CaMg₅P₄ (P3̄m1)
functional: r2SCAN
calculated band gap Eg: 1.67 eV

NbNi2 (Immm), on the lattice of NbPt2
functional: MS-PBEl
density of states within about 0.2 eV of the Fermi energy: 0.935 states/eV per atom
average Fermi velocity: 3.580 10⁵ m/s